DFT results

Task: estimate the DFT (PBEsol) result for indium monoantimonide-I.
Answer: energy relative to the wurtzite structure -11.71 meV/atom

Q: What does WC give for Cd2Zn3S3Se2 (R3m, #160) (+0.8% biaxial strain in the (0001) plane)?
A: The hole mass (harmonic mean over directions) is 0.331 m_e.

Q: What does PET-OMat-S+D3(BJ) (machine-learned potential) give for a two-dimensional crystal of BiSb5Te9 (-2% uniaxial strain in its plane, at right angles to a shortest lattice vector)?
A: The energy relative to the unstrained cell is 1.774 meV/atom and the uniaxial stress, positive in tension is -0.888 N/m.

Q: What does DFT (PBE) give for ScInGaAlO6 (R3, #146) (+1.5% biaxial strain in the (0001) plane)?
A: The energy relative to the unstrained cell is 5.693 meV/atom and the mean in-plane stress, positive in tension is 5.832 GPa.

Q: What does PBE+U give for V4Cr2O9F3 (Amm2, #38)?
A: The volume is 10.8 Å³ per atom.

Task: estimate the DFT (PBEsol) result for ordered Sc0.5Al0.5N (P3m1, #156).
Answer: formation energy -1.55 eV per atom

Task: estimate the optB86b-vdW result for a two-dimensional crystal of VSnSe4 (-0.75% biaxial strain in its plane).
Answer: net magnetic moment 0.14 μB per atom

Q: What does DFT (PBE) give for Bi3Sb2Te5 (R-3m) (at 4.5 GPa)?
A: The calculated band gap is 0.00 eV.